Calculated properties

According to HSE, Na2Ca2(CO3)3 (Amm2) has a magnetic moment of 0.00 μB per atom.
According to r2SCAN+D4, rhombohedral LiLaP2Se6 (R3, #146) has a density of 4.28 g/cm³ and an energy above competing phases of -1 meV/atom.
According to r²SCAN, orthorhombic Ca-In compound Ca2In (Pnma, #62) has a bulk modulus of 30 GPa.
According to r2SCAN+U, by a search for non-collinear orders, Na3MnScO3F2 (P3m1) has a net moment with spins free to turn of 0.00 μB per formula unit.